Calculated properties

1. CaMgBr4 in C2/m: r²SCAN+rVV10 shifted to the HSE06 gap refractive index at 589 nm (nearly perpendicular to the bc plane) 1.82, refractive index at 589 nm (along b) 1.85, refractive index at 589 nm (at 5° from c) 1.86
2. AuLaTe2 in Pm: r²SCAN+rVV10 shifted to the HSE06 gap refractive index at 589 nm (along a) 3.70, refractive index at 589 nm (along b) 4.36, refractive index at 589 nm (perpendicular to the ab plane) 4.61
3. ErTmH2I4 in P-6m2: r²SCAN+rVV10 shifted to the HSE06 gap refractive index at 589 nm (across c) 2.43, refractive index at 589 nm (along c) 2.39
4. InFe2Cl8 in Cm: r²SCAN+U+rVV10 shifted to the HSE06 gap refractive index at 589 nm (along b) 1.87, refractive index at 589 nm (at 39° from c) 1.94, refractive index at 589 nm (at 42° from a) 1.99
5. Na2AgPaS4 in P2/m: r²SCAN shifted to the HSE06 gap refractive index at 589 nm (at 30° from c) 2.44, refractive index at 589 nm (at 11° from a) 3.03, refractive index at 589 nm (along b) 3.31
6. SrLaO2I in Cmcm: r²SCAN+rVV10 shifted to the HSE06 gap refractive index at 589 nm (along a) 2.06, refractive index at 589 nm (along b) 1.98, refractive index at 589 nm (along c) 2.08
7. C10H18O4Pb in P-1: r²SCAN shifted to the HSE06 gap + SOC refractive index at 589 nm (at 35° from a) 1.67, refractive index at 589 nm (at 40° from b) 1.67, refractive index at 589 nm (at 40° from c) 1.71
8. LiCaAcSe3 in P21/m: r²SCAN+rVV10 shifted to the HSE06 gap refractive index at 589 nm (at 45° from a) 2.41, refractive index at 589 nm (at 32° from c) 2.49, refractive index at 589 nm (along b) 2.51